First-principles data

With G0W0@ωB97X-D3(BJ)//ωB97X-D3(BJ), we obtain for gaseous IrCl4 (name: iridium tetrachloride) (remark: not checked against measurements) a binding energy of occupied level 19 (counted from the highest, with levels of like energy grouped) of 16.2 eV, a binding energy of occupied level 20 (counted from the highest, with levels of like energy grouped) of 25.2 eV, a binding energy of occupied level 21 (counted from the highest, with levels of like energy grouped) of 25.6 eV and a binding energy of occupied level 22 (counted from the highest, with levels of like energy grouped) of 26.1 eV.

Calculations on gaseous Co(CO)2(NO)(PMe3) (name: dicarbonyl(nitrosyl)(trimethylphosphine)cobalt) with G0W0@ωB97X-D3(BJ)//ωB97X-D3(BJ) (remark: not checked against measurements; spin-contaminated) yield a binding energy of occupied level 19 (counted from the highest, with levels of like energy grouped) of 15.3 eV, a binding energy of occupied level 20 (counted from the highest, with levels of like energy grouped) of 15.5 eV, a binding energy of occupied level 21 (counted from the highest, with levels of like energy grouped) of 15.6 eV, a binding energy of occupied level 22 (counted from the highest, with levels of like energy grouped) of 15.7 eV, a binding energy of occupied level 23 (counted from the highest, with levels of like energy grouped) of 15.7 eV and a binding energy of occupied level 24 (counted from the highest, with levels of like energy grouped) of 15.7 eV.